Calculated properties

At the PET-MAD-S 1.6 (machine-learned potential) level, a neutral iridium self-interstitial (Ir_i) in ScIrAs (P31m) (27-atom cell, from the pure elements) shows an E_form of 3.0 eV.

In the lab, AlAs (F-43m) shows an electron affinity of 3.5 eV (approximate value). At the LAK level, WZ aluminum arsenide(10-10) surface (13.9 Å film) shows an electron affinity (EA) of 3.6 eV.

According to PBEsol, scandium tantalate (I41md) (remark: without LO-TO splitting) has a top zone-centre optical mode of 847 1/cm.

At the HSE06 level, Sr2OsH6 (Fm-3m) shows a calculated energy band gap of 3.7 eV.

According to r²SCAN, LaY2BiSe4 (P4/mmm) has a K_0 of 70 GPa.

According to PBE, InGaAl2Sb4(11-20) surface (R3m) (4.4 Å film) has an IP of 5.0 eV.

According to PBE0@PBE, a (0001) film of silica (about 9 Å thick, with Se for the outermost O) has an IP of 7.6 eV.

At the Stillinger-Weber (force field) level, Cd3Zn2S3Se2(11-20) surface (R3m) (8.1 Å film) shows a surface energy σ of 0.9 J/m^2.